Compound; Space group; System; Method; Remark; Result
solid In2(C6H12NO)2(Me)4 (C6H12NO has SMILES CC([O-])=NC(C)(C)C); -; molecular crystal, space group P-1, hypothetical packing copied from the Al analogue; rev-vdW-DF2; -; shortest In···C contact between neighbouring molecules 4.04 Å
F⁻ + AsOF⁺ ion-pair channel of gas-phase AsOF2 under electron impact; -; -; ωB97M-V//ωB97X-D3(BJ); not checked against measurements; thermochemical threshold at 0 K 10.33 eV
B2 AuCd; Pm-3m; r2SCAN structure; HSE06 + Boltzmann transport with a constant mean free path; "not checked against measurements; the lattice has imaginary phonons at 295 K in one or more functionals"; "orbital contribution to the transverse MR ratio (3-axis avg., B·λ = 100 T·nm) 0.42 %; orbital contribution to the transverse MR ratio (3-axis avg., B·λ = 1000 T·nm) 17 %; longitudinal Lorentz-force magnetoresistance Δρ/ρ0 (three-axis mean, B × mean free path = 100 T nm) 0.17 %; longitudinal Lorentz-force magnetoresistance Δρ/ρ0 (three-axis mean, B × mean free path = 1000 T nm) 6.5 %"
adsorbed WF6 on the clean (001) surface of C54-TiSi2; -; adsorbed as the whole molecule, 0.64 per square nanometre; r2SCAN+rVV10; "the thin slab distorts; the surface is metastable, as it has a lower form; at best metastable, as a reacted form is lower in r2SCAN+rVV10"; "Bader net charge on the adsorbed molecule or its fragments -1.86 e; adsorption-induced work function change 1.34 eV"